We ran r2SCAN ΔSCF on r2SCAN+rVV10 geometries on an F atom (bonded to B, and to Ti of the surface) of intact adsorbed BF3 on bare anatase-phase TiO2 (101) substrate (adsorbate coverage of 0.86 per nm²) (remark: not checked against measurements) and found that its core-level F 1s binding-energy shift (relative to F bonded to B in gaseous BF3) is -3.81 eV, its initial-state part of the F 1s shift (relative to F bonded to B in gaseous BF3) is -1.01 eV and its final-state (screening) part of the F 1s shift (relative to F bonded to B in gaseous BF3) is -2.80 eV. We ran r2SCAN ΔSCF on r2SCAN+rVV10 geometries on an F atom (in F5W; bonded to W, and to Ga of the surface) of the adsorbed product of the step WF6 → WF5* + F* on bare GaN(10-10) (coverage 1.01 per nm²) (remark: not checked against measurements; the product may have lower forms) and found that its core-level F 1s binding-energy shift (relative to F bonded to W in gaseous WF6) is -2.54 eV, its initial-state part of the F 1s shift (relative to F bonded to W in gaseous WF6) is -0.91 eV and its final-state (screening) part of the F 1s shift (relative to F bonded to W in gaseous WF6) is -1.63 eV. When an F atom (bonded to 3 Rh of the surface) of the adsorbed product of the step WF6 → WF5* + F* on bare Rh(111) (coverage 1.01 per nm²) is calculated with r2SCAN ΔSCF on r2SCAN+rVV10 geometries (remark: not checked against measurements; the product may have lower forms), the core-level F 1s binding-energy shift (relative to F bonded to W in gaseous WF6, after adding the adsorbate-free surface's work function) is -5.65 eV, the initial-state part of the F 1s shift (relative to F bonded to W in gaseous WF6, after adding the adsorbate-free surface's work function) is -1.90 eV and the final-state (screening) part of the F 1s shift (relative to F bonded to W in gaseous WF6, after adding the adsorbate-free surface's work function) is -3.75 eV. We ran r2SCAN ΔSCF on r2SCAN+rVV10 geometries on an F atom (bonded to 2 Hf of the surface; accepting an H bond from O) of reacted hexafluorobutadiene (split into F (on Hf) and C4F5 (on O)) on hydroxylated monoclinic (-111) HfO2 with surface densities of 2.3 × 10¹⁴ cm⁻² terminal OH, 2.3 × 10¹⁴ cm⁻² bridging OH and 2.3 × 10¹⁴ cm⁻² H2O (adsorbate coverage of 0.76 per nm²) (remark: not checked against measurements; other products may be lower) and found that its core-level F 1s binding-energy shift (relative to F bonded to C in gaseous C4F6, F-C 1.31 Å) is -5.10 eV, its initial-state part of the F 1s shift (relative to F bonded to C in gaseous C4F6, F-C 1.31 Å) is -3.05 eV and its final-state (screening) part of the F 1s shift (relative to F bonded to C in gaseous C4F6, F-C 1.31 Å) is -2.05 eV. When an F atom (in F4W; bonded to W, and to W of the surface; F-W 1.98 Å, F-surface W 2.27 Å; one of 2 alike) of the adsorbed product of the step WF5* → WF4* + F* (earlier: WF6 dissociates at its bond to F) on pristine tungsten (110) substrate (adsorbate coverage of 0.88 per nm²) is calculated with r2SCAN ΔSCF on r2SCAN+rVV10 geometries (remark: not checked against measurements; the product may have lower forms), the core-level F 1s binding-energy shift (relative to F bonded to W in gaseous WF6, after adding the adsorbate-free surface's work function) is -3.59 eV, the initial-state part of the F 1s shift (relative to F bonded to W in gaseous WF6, after adding the adsorbate-free surface's work function) is -0.65 eV and the final-state (screening) part of the F 1s shift (relative to F bonded to W in gaseous WF6, after adding the adsorbate-free surface's work function) is -2.94 eV. When an F atom (in C4F3; bonded to C; F-C 1.36 Å; one of 2 alike) of reacted hexafluorobutadiene (split into 3 × F (on La) and C4F3 (on La and O)) on bare hexagonal La2O3(0001) (coverage 0.83 per nm²) is calculated with PBEsol ΔSCF on r2SCAN+rVV10 geometries (remark: not checked against measurements; other products may be lower; a little less sure, as it converged slowly), the core-level F 1s binding-energy shift (relative to F bonded to C in gaseous C4F6, a weighted mean over 6 such atoms) is -2.82 eV. When F on O's site next to F on O's site in cubic Sc2O3 (Ia-3) (charge 0, atom: F with 3 Sc at 2.06 to 2.21 Å, 1 F at 2.35 Å and 2 O at 2.39 to 2.62 Å, part of the defect) is calculated with PBEsol ΔSCF on r2SCAN geometries (remark: such values missed their lab check, which had only other elements), the core-level F 1s binding-energy shift (relative to F on O's site at charge +1) is -1.52 eV. When an F atom (in C5HF6O2; bonded to C; one of 6 alike) of reacted hexafluoroacetylacetone (enol) (split into C5HF6O2 (on In and Zn) and H (on O)) on bare amorphous InGaZnO4 (coverage 0.86 per nm²) is calculated with PBEsol ΔSCF on r2SCAN+rVV10 geometries (remark: not checked against measurements; one small patch, and a learned potential made the glass; other products may be lower), the core-level F 1s binding-energy shift (relative to F bonded to C in gaseous Hhfac, a mean over 6 such atoms) is -0.84 eV.